r²SCAN run on monoclinic HfO₂ (space group P2₁/c), carbon substitutional on oxygen adjacent to a scandium substitutional on hafnium, charge +3, on the O site with 3 Hf at 2.04 to 2.14 Å, atom: Sc with 6 O at 2.00 to 2.31 Å and 1 C at 2.39 Å, part of the defect finished: Sc Bader charge q (ground state) = 2.05 e